DFT results

extra carbon atom in an interstitial position near the SiO2/SiC(1-100) boundary (4H polytype), interface 2, 1.2 Å into a-SiO2, charge +2: bonded to 1 C + 3 Si, charge -2: bonded to 4 Si; HSE06 hybrid DFT (remark: one site in one model; the defect moves or rebonds away from this site); net spin moment (charge state 0): 0.00 μB; length of the C atom's shortest bond, to Si (charge state 0): 1.832 Å; intrinsic atomic orbital (IAO) charge of the C atom (charge state 0): -1.11 e